RhSn2 (I4/mcm, No. 140) / PBEsol / phonon-limited resistivity at 300 K: 16.6 μΩ cm
LaPdGeO (P4/nmm, No. 129) / r2SCAN / calculated band gap: 0.00 eV